Simulation summary

- hafnium germanate (C2/c): r2SCAN lattice constant a 6.854 angstrom, lattice parameter b 10.48 angstrom, unit cell dimension c 4.847 angstrom
- AgNCO (P2<sub>1</sub>/m), point defect Se<sub>Ag</sub>, substituted fraction x = 1/8: rVV10 energy of substitution 1.48 eV
- Ru-Co-Ni compound RuCoNi (C2/m), (100) slab, film thickness 5.2 Å: PBEsol magnetic moment per atom 0.39 μB/atom
- zinc-blende InP (F-43m): PBEsol E<sub>f</sub> -0.21 eV atom⁻¹; vs lab value: formation enthalpy -88.7 kJ/mol, or -0.46 eV/atom (298 K)
- L21 ZrCo<sub>2</sub>Al, (110) slab, film thickness 8.5 Å: EAM (force field) E<sub>surf</sub> 1.62 J/m2
- Fe4Co3, (001) film, about 10 Å thick ({100} on the underlying cubic axes): HSE06 N(E) within ~0.2 eV of E<sub>F</sub> 0.311 states/eV per atom, spin polarization near the Fermi level -17.01 %, highest spin moment of any atom 3.458 μ_B
- rock salt tin(II) telluride (Fm-3m), point defect Ti<sub>Sn</sub>, substituted fraction x = 1/16: PBEsol energy of substitution 0.36 eV
- Mg-In-Sn compound Mg<sub>9</sub>In<sub>2</sub>Sn (P4/mmm): HISS N(E) within ~0.4 eV of E<sub>F</sub> 0.322 states/eV per atom